Task: estimate the TASK result for rhombohedral Na₂B₂ZrO₆ (R3̄m).
Answer: conduction-band effective mass 1.24 m₀

Task: estimate the DD-RSH-CAM result for orthorhombic AlB₂N₃ (Imm2).
Answer: theoretical minimum direct band gap 5.657 eV